First-principles data

- Nd2Cu(SO4)2(TeO3)2 (P-1), at 300 K: r²SCAN four phonon percent of heat carrying phonons scattering 7, tunnelling percent of conductivity 10